Computed values

crystal & space group & case & theory & remark & ⁵¹V quadrupolar coupling constant [MHz] \\
\hline
Si & - & substitutional vanadium impurity, charge -1, spin 1, about Td symmetry, nucleus: V with 4 Si at 2.44 to 2.45 Å, part of the defect and with the most spin & DD-PBE0 on HSE06 geometries & not checked against measurements & 0.00 \\
α-quartz SiO2 & P3221 & substitutional vanadium impurity at the Si site, charge -1, spin 1, about C2 symmetry, nucleus: V with 4 O at 1.86 Å, part of the defect and with the most spin & PBEsol on HSE06 geometries & not checked against measurements & -0.33 \\